* LiCl, (10-10) surface slab, ca. 14 Å thick, outermost chlorine exchanged for bromine: DFT (PBEsol) electron affinity 2.11 eV
* CdI2-type MgBr2, two-dimensional (2D) nanosheet, 1-layer slab: HSE06@PBE electron affinity 2.09 eV
* rhombohedral PbSnI6 (R3, #146), two-dimensional (2D) nanosheet, 1-layer slab: r²SCAN+rVV10 electron affinity 5.44 eV
* tetragonal BiOI, two-dimensional (2D) nanosheet, 1-layer slab: DFT (LDA) electron affinity 5.07 eV